[MACE-MPA-0 (machine-learned potential)] LuOF (space group R-3m): single-crystal elastic constant C44 = 94.92 GPa, VRH Poisson's ratio = 0.287, polycrystalline longitudinal elastic wave velocity v_l = 5.142 km/s, shear sound speed (polycrystalline) = 2.812 km/s, θ_D from elastic constants = 403.3 K
[PET-MAD-S 1.6 (machine-learned potential)] NbNO5 (space group P4/nmm): single-crystal elastic constant C44 = 48.22 GPa, VRH Poisson's ratio = 0.264, polycrystalline longitudinal elastic wave velocity v_l = 7.692 km/s, shear sound speed (polycrystalline) = 4.355 km/s, θ_D from elastic constants = 655.0 K
[PET-OMat-S+D3(BJ) (machine-learned potential)] Hg2Cd2MgS5 (space group R3m): single-crystal elastic constant C44 = 13.65 GPa, VRH Poisson's ratio = 0.373, polycrystalline longitudinal elastic wave velocity v_l = 3.792 km/s, shear sound speed (polycrystalline) = 1.707 km/s, θ_D from elastic constants = 196.3 K
[SevenNet-l3i5 (machine-learned potential)] RhIrCaO6 (space group P-31m): single-crystal elastic constant C44 = 30.20 GPa, VRH Poisson's ratio = 0.325, polycrystalline longitudinal elastic wave velocity v_l = 4.588 km/s, shear sound speed (polycrystalline) = 2.338 km/s, θ_D from elastic constants = 330.8 K